the aqueous cleavage of the Si-N bond of SiF3-N(SiH3)2 (a cluster model of silicon nitride) by H3PO4, 4 further explicit waters, etchant at 1 mol/L, associative path by r²SCAN-D4/SMD//B3LYP-D4 (remark: this method missed its lab check; ωB97M-V's Si-N barriers are far below those from measured etch rates) → ΔG‡(25 °C, largest rise from reactants or any earlier minimum) 30.3 kJ/mol, log10 of the Eyring rate constant per bond (s⁻¹) at 25 °C and 1 M etchant 7.5
the aqueous cleavage of the Si-O bond of Si(OH)3-OH by water, 4 further explicit waters, in pure water, an alternative to the lowest path found, associative path by r²SCAN-D4/SMD//B3LYP-D4 (remark: this method missed its lab check) → ΔG‡(25 °C, largest rise from reactants or any earlier minimum) 72.8 kJ/mol
the aqueous cleavage of the Mo-O bond of MoO2(OH)-OMoO2OH (a cluster model of MoO3) by HCl, 3 further explicit waters, etchant at 1 mol/L, its parts already together, a path on which the metal first binds the new group by r²SCAN-D4/SMD//B3LYP-D4 (remark: this method missed its lab check; the metal has fewer neighbors than in many solids, so may react far more easily than its film; the metal may hold too few waters; ωB97M-V's barriers on metals are below measured ones; forms with a further bridge, which can be much lower, were left out) → ΔG‡(25 °C, largest rise from reactants or any earlier minimum) 34.7 kJ/mol, common logarithm of the transition-state theory (TST) rate per bond per second with 1 molar pre-associated etchant at 25 °C 6.7
cleavage of the Si-N bond in Si(NHSiH3)F2-NHSiH3 (Si3N4 cluster model) by aqueous F⁻ in the presence of NH4⁺, 3 further explicit waters, etchant at 1 mol/L, its parts already together, an alternative to the lowest path found, associative path by ωB97M-V/C-PCM//B3LYP-D4 (remark: this method missed its lab check; ωB97M-V's Si-N barriers are far below those from measured etch rates) → ΔG‡(25 °C, largest rise from reactants or any earlier minimum) 59.6 kJ/mol
the aqueous cleavage of the Ga-O bond of GaF2(H2O)-OGa(OH)2(H2O) (a cluster model of Ga2O3) by HF with H3O⁺, 3 further explicit waters, etchant at 1 mol/L, its parts already together, a path on which the metal first binds the new group by ωB97M-V/C-PCM//B3LYP-D4 (remark: this method missed its lab check; the metal has fewer neighbors than in many solids, so may react far more easily than its film; the metal may hold too few waters; ωB97M-V's barriers on metals are below measured ones; forms with a further bridge, which can be much lower, were left out) → ΔG‡(25 °C, largest rise from reactants or any earlier minimum) 63.0 kJ/mol, common logarithm of the transition-state theory (TST) rate per bond per second with 1 molar pre-associated etchant at 25 °C 1.8
aqueous-phase Mo–O bond scission in the MoO3 cluster model MoO2(OH)-OMoO2OH by CH3COOH, 3 further explicit waters, etchant at 1 mol/L, a path on which the metal first binds the new group by ωB97M-V/SMD//B3LYP-D4 (remark: this method missed its lab check; the metal has fewer neighbors than in many solids, so may react far more easily than its film; the metal may hold too few waters; ωB97M-V's barriers on metals are below measured ones; forms with a further bridge, which can be much lower, were left out) → ΔG‡(25 °C, largest rise from reactants or any earlier minimum) 42.1 kJ/mol, log10 of the Eyring rate constant per bond (s⁻¹) at 25 °C and 1 M etchant 5.4
Si–Ge bond oxidation by aqueous H2O2/HCl in the SiH2(OH)-GeH3 cluster model of SiGe, 3 further explicit waters, etchant at 1 mol/L, its parts already together, multistep oxidation by ωB97M-V/C-PCM//B3LYP-D4 (remark: this method missed its lab check; ωB97M-V's barriers for Ge and SiGe are far above those from measured etch rates) → ΔG‡(25 °C, largest rise from reactants or any earlier minimum) 85.5 kJ/mol, common logarithm of the transition-state theory (TST) rate per bond per second with 1 molar pre-associated etchant at 25 °C -2.2
oxidation of the Ge-Ge bond in the Ge(GeH3)2(OH)-GeH3 cluster (a model for germanium) by H2O2 in the presence of HF in aqueous medium, 3 further explicit waters, etchant at 1 mol/L, its parts already together, an alternative to the lowest path found, one-step oxidation by PBE0-D3(BJ)/SMD//B3LYP-D4 (remark: this method missed its lab check; ωB97M-V's barriers for Ge and SiGe are far above those from measured etch rates) → ΔG‡(25 °C, largest rise from reactants or any earlier minimum) 122.1 kJ/mol
aqueous-phase oxidation of Ge(SiH3)2(OH)-SiH3 (a model cluster for SiGe) with H2SO5 at the Ge-Si bond, 3 further explicit waters, etchant at 1 mol/L, its parts already together, one-step oxidation by ωB97M-V/SMD//B3LYP-D4 (remark: this method missed its lab check; ωB97M-V's barriers for Ge and SiGe are far above those from measured etch rates) → ΔG‡(25 °C, largest rise from reactants or any earlier minimum) 77.3 kJ/mol, common logarithm of the transition-state theory (TST) rate per bond per second with 1 molar pre-associated etchant at 25 °C -0.7
aqueous oxidation of the Si-Sb bond of SiH2(OH)-SbH2 (a cluster model of antimony-doped silicon) by H2O2 with HCl, 3 further explicit waters, etchant at 1 mol/L, its parts already together, multistep oxidation by LC-ωPBE-D3(BJ)/SMD//B3LYP-D4 (remark: this method missed its lab check) → ΔG‡(25 °C, largest rise from reactants or any earlier minimum) 113.6 kJ/mol, common logarithm of the transition-state theory (TST) rate per bond per second with 1 molar pre-associated etchant at 25 °C -7.1
HF attack on a SnF3-OSn(OH)3 cluster representing SnO2 with Sn–O bond rupture in aqueous medium, 3 further explicit waters, etchant at 1 mol/L, a path on which the metal first binds the new group by r²SCAN-D4/SMD//B3LYP-D4 (remark: this method missed its lab check; the metal has fewer neighbors than in many solids, so may react far more easily than its film; the metal may hold too few waters; ωB97M-V's barriers on metals are below measured ones; forms with a further bridge, which can be much lower, were left out) → ΔG‡(25 °C, largest rise from reactants or any earlier minimum) 70.6 kJ/mol, log10 of the Eyring rate constant per bond (s⁻¹) at 25 °C and 1 M etchant 0.4
B-O bond-breaking step in the etching of borosilicate glass by aqueous F⁻ (cluster model B(OH)2-OSi(OH)3), 6 further explicit waters, etchant at 1 mol/L, associative path by r²SCAN-D4/SMD//B3LYP-D4 (remark: this method missed its lab check) → ΔG‡(25 °C, largest rise from reactants or any earlier minimum) 50.6 kJ/mol, log10 of the Eyring rate constant per bond (s⁻¹) at 25 °C and 1 M etchant 3.9
H3PO4 attack on an Al(OH)2(H2O)-AsH2 cluster representing AlAs with Al–As bond rupture in aqueous medium, 3 further explicit waters, etchant at 1 mol/L, a path on which the metal first binds the new group by ωB97M-V/C-PCM//B3LYP-D4 (remark: this method missed its lab check; the metal has fewer neighbors than in many solids, so may react far more easily than its film; the metal may hold too few waters; ωB97M-V's barriers on metals are below measured ones) → ΔG‡(25 °C, largest rise from reactants or any earlier minimum) 56.4 kJ/mol, log10 of the Eyring rate constant per bond (s⁻¹) at 25 °C and 1 M etchant 2.9
Si–O bond cleavage in Si(OSiH3)F2-OSiH3 (a cluster model of SiO2) by HF2⁻ in aqueous solution, 2 further explicit waters, etchant at 1 mol/L, an alternative to the lowest path found, associative path by r²SCAN-D4/SMD//B3LYP-D4 (remark: this method missed its lab check) → ΔG‡(25 °C, largest rise from reactants or any earlier minimum) 21.3 kJ/mol
Si-H scission by NH2O⁻ (aq., Si(OSiH3)(SiH3)2-H cluster for native Si oxide), 3 further explicit waters, etchant at 1 mol/L, associative path by LC-ωPBE-D3(BJ)/SMD//B3LYP-D4 (remark: this method missed its lab check) → ΔG‡(25 °C, largest rise from reactants or any earlier minimum) 66.8 kJ/mol, log10 of the Eyring rate constant per bond (s⁻¹) at 25 °C and 1 M etchant 1.1
H3PO4 attack on an Al(NH2)2(NH3)-NHAl(NH2)2(NH3) cluster representing AlN with Al–N bond rupture in aqueous medium, 3 further explicit waters, etchant at 1 mol/L, a path on which the metal first binds the new group by ωB97M-V/SMD//B3LYP-D4 (remark: this method missed its lab check; the metal has fewer neighbors than in many solids, so may react far more easily than its film; the metal may hold too few waters; ωB97M-V's barriers on metals are below measured ones; forms with a further bridge, which can be much lower, were left out) → ΔG‡(25 °C, largest rise from reactants or any earlier minimum) 58.8 kJ/mol, log10 of the Eyring rate constant per bond (s⁻¹) at 25 °C and 1 M etchant 2.5
H3PO4 attack on a Si(OH)3-OSi(OH)3 cluster representing SiO2 with Si–O bond rupture in aqueous medium, 6 further explicit waters, etchant at 1 mol/L, an alternative to the lowest path found, associative path by PBE0-D3(BJ)/SMD//B3LYP-D4 (remark: this method missed its lab check) → ΔG‡(25 °C, largest rise from reactants or any earlier minimum) 73.6 kJ/mol
the aqueous cleavage of the Ti-O bond of Ti(OH)3-OTi(OH)3 (a cluster model of TiO2) by water, 6 further explicit waters, in pure water, hydrolysis by LC-ωPBE-D3(BJ)/SMD//B3LYP-D4 (remark: this method missed its lab check; the metal has fewer neighbors than in many solids, so may react far more easily than its film; the metal may hold too few waters; ωB97M-V's barriers on metals are below measured ones; forms with a further bridge, which can be much lower, were left out) → ΔG‡(25 °C, largest rise from reactants or any earlier minimum) 27.7 kJ/mol, base-10 logarithm of the per-bond Eyring rate (s⁻¹) in neat water at 25 °C 7.9
the aqueous cleavage of the Sc-O bond of Sc(OH)2(H2O)-OSc(OH)2(H2O) (a cluster model of Sc2O3) by acid hydrolysis with H3O⁺, 3 further explicit waters, etchant at 1 mol/L, hydrolysis by ωB97M-V/C-PCM//B3LYP-D4 (remark: this method missed its lab check; the metal has fewer neighbors than in many solids, so may react far more easily than its film; the metal may hold too few waters; ωB97M-V's barriers on metals are below measured ones; forms with a further bridge, which can be much lower, were left out) → ΔG‡(25 °C, largest rise from reactants or any earlier minimum) 48.9 kJ/mol, log10 of the Eyring rate constant per bond (s⁻¹) at 25 °C and 1 M etchant 4.2
Si–H bond oxidation by peracetic acid (PAA) in water for the Si(GeH3)3-H cluster model of SiGe, 3 further explicit waters, etchant at 1 mol/L, an alternative to the lowest path found, multistep oxidation by ωB97M-V/SMD//B3LYP-D4 (remark: this method missed its lab check) → ΔG‡(25 °C, largest rise from reactants or any earlier minimum) 145.5 kJ/mol
aqueous reaction of HF with [Al(OH)3-NH2]⁻, a cluster representing AlN in base, to break the Al-N bond, 3 further explicit waters, etchant at 1 mol/L, a path on which the metal first binds the new group by DLPNO-CCSD(T)/CBS//B3LYP-D4 plus ωB97M-V/SMD solvation (remark: this method missed its lab check; the metal has fewer neighbors than in many solids, so may react far more easily than its film; the metal may hold too few waters; ωB97M-V's barriers on metals are below measured ones) → ΔG‡(25 °C, largest rise from reactants or any earlier minimum) 15.8 kJ/mol, log10 of the Eyring rate constant per bond (s⁻¹) at 25 °C and 1 M etchant 10.0
HF attack on a Si(OH)3-OSi(OH)3 cluster representing SiO2 with Si–O bond rupture in aqueous medium, 2 further explicit waters, etchant at 1 mol/L, an alternative to the lowest path found, associative path by DLPNO-CCSD(T)/CBS//B3LYP-D4 plus ωB97M-V/SMD solvation (remark: this method missed its lab check) → ΔG‡(25 °C, largest rise from reactants or any earlier minimum) 82.4 kJ/mol
HF attack on a MoO2(OH)-OMoO2OH cluster representing MoO3 with Mo–O bond rupture in aqueous medium, 6 further explicit waters, etchant at 1 mol/L, an alternative to the lowest path found, a path on which the metal first binds the new group by r²SCAN-D4/SMD//B3LYP-D4 (remark: this method missed its lab check; the metal has fewer neighbors than in many solids, so may react far more easily than its film; the metal may hold too few waters; ωB97M-V's barriers on metals are below measured ones; forms with a further bridge, which can be much lower, were left out) → ΔG‡(25 °C, largest rise from reactants or any earlier minimum) 43.2 kJ/mol
Si-Si bond cleavage in Si(SiH3)F2-SiH3 (a cluster model of silicon) by F⁻ in aqueous solution, no further explicit waters, etchant at 1 mol/L, associative path by ωB97M-V/C-PCM//B3LYP-D4 (remark: this method missed its lab check; rough, as its top isn't a saddle; with so few waters the barrier may be far off) → ΔG‡(25 °C, largest rise from reactants or any earlier minimum) 65.7 kJ/mol, log10 of the Eyring rate constant per bond (s⁻¹) at 25 °C and 1 M etchant 1.3
silicon–carbon bond cleavage by HF under aqueous conditions for SiC or SiCO modeled as the cluster SiF3-C(SiH3)3, 3 further explicit waters, etchant at 1 mol/L, associative path by ωB97M-V/SMD//B3LYP-D4 (remark: this method missed its lab check) → ΔG‡(25 °C, largest rise from reactants or any earlier minimum) 130.1 kJ/mol, log10 of the Eyring rate constant per bond (s⁻¹) at 25 °C and 1 M etchant -10.0, dilute-limit log k at 25 °C (k = second-order Eyring rate constant per bond in M⁻¹ s⁻¹) -10.0
Si–O bond cleavage in SiH(CH3)2-OSiH3 (silylated oxide or low-k film cluster model) by OH⁻ in aqueous solution, 3 further explicit waters, etchant at 1 mol/L, associative path by ωB97M-V/C-PCM//B3LYP-D4 (remark: this method missed its lab check) → ΔG‡(25 °C, largest rise from reactants or any earlier minimum) 53.8 kJ/mol, log10 of the Eyring rate constant per bond (s⁻¹) at 25 °C and 1 M etchant 3.4
Si–Ge bond oxidation by aqueous H2O2/HCl in the Si(GeH3)3-GeH3 cluster model of SiGe, 3 further explicit waters, etchant at 1 mol/L, its parts already together, one-step oxidation by ωB97M-V/C-PCM//B3LYP-D4 (remark: this method missed its lab check; probably too high, as this functional overestimates saddles with a long O-O bond; ωB97M-V's barriers for Ge and SiGe are far above those from measured etch rates) → ΔG‡(25 °C, largest rise from reactants or any earlier minimum) 156.7 kJ/mol, common logarithm of the transition-state theory (TST) rate per bond per second with 1 molar pre-associated etchant at 25 °C -14.7
the aqueous cleavage of the In-O bond of [In(OH)3-OSi(OH)3]⁻ (a cluster model of a silicate of In) by HF, 3 further explicit waters, etchant at 1 mol/L, an alternative to the lowest path found, a path on which the metal first binds the new group by ωB97M-V/C-PCM//B3LYP-D4 (remark: this method missed its lab check; the metal has fewer neighbors than in many solids, so may react far more easily than its film; the metal may hold too few waters; ωB97M-V's barriers on metals are below measured ones; forms with a further bridge, which can be much lower, were left out) → ΔG‡(25 °C, largest rise from reactants or any earlier minimum) 39.9 kJ/mol
the aqueous cleavage of the Ge-Ge bond of GeH3-GeH3 (a cluster model of germanium) by water (helped by NH3), 3 further explicit waters, etchant at 1 mol/L, direct path with no adduct by ωB97M-V/C-PCM//B3LYP-D4 (remark: this method missed its lab check; ωB97M-V's barriers for Ge and SiGe are far above those from measured etch rates) → ΔG‡(25 °C, largest rise from reactants or any earlier minimum) 138.9 kJ/mol, log10 of the Eyring rate constant per bond (s⁻¹) at 25 °C and 1 M etchant -11.5
Ti–O bond cleavage in Ti(OH)3-OTi(OH)3 (a cluster model of TiO2) by OH⁻ in aqueous solution, 6 further explicit waters, etchant at 1 mol/L, hydrolysis by ωB97M-V/SMD//B3LYP-D4 (remark: this method missed its lab check; the metal has fewer neighbors than in many solids, so may react far more easily than its film; the metal may hold too few waters; ωB97M-V's barriers on metals are below measured ones; forms with a further bridge, which can be much lower, were left out) → ΔG‡(25 °C, largest rise from reactants or any earlier minimum) 36.6 kJ/mol, log10 of the Eyring rate constant per bond (s⁻¹) at 25 °C and 1 M etchant 6.4
aqueous cleavage of the As-O bond of As(OH)2-OAs(OH)2 (a cluster model of the native oxide of a III-V compound of As) by OH⁻, 3 further explicit waters, etchant at 1 mol/L, associative path by ωB97M-V/C-PCM//B3LYP-D4 (remark: this method missed its lab check) → ΔG‡(25 °C, largest rise from reactants or any earlier minimum) 43.6 kJ/mol, log10 of the Eyring rate constant per bond (s⁻¹) at 25 °C and 1 M etchant 5.1
aqueous oxidation of the Si-H bond of Si(OSiH3)(SiH3)2-H (a cluster model of silicon's native oxide) by H2O2 with HCl, 3 further explicit waters, etchant at 1 mol/L, its parts already together, an alternative to the lowest path found, one-step oxidation by LC-ωPBE-D3(BJ)/SMD//B3LYP-D4 (remark: this method missed its lab check) → ΔG‡(25 °C, largest rise from reactants or any earlier minimum) 150.5 kJ/mol